Computed values

PBEsol ΔSCF on r2SCAN+rVV10 geometries run on AlN(0001), with three F for every four top Al atoms, surface Al atom (bonded to 3 N, and to Cl of the adsorbate; 1.8 Å below the adsorbate-free surface's top heavy atom; one of 2 alike) beside intact adsorbed SiH2Cl2, coverage 1.00 per nm² (remark: its lab check passed, but had no case like this; the slab has an unscreened polarization field; the slab's own field lowers the top's lines by roughly 0.55 eV against the substrate's; its calibration, in a metal, may not carry over; at best metastable, as a reacted form is lower; a bond of the surface opens) finished: E_B(Al 2p3/2) (adsorbate-free surface E_vac = 0, calibrated to one experimental line) = 80.24 eV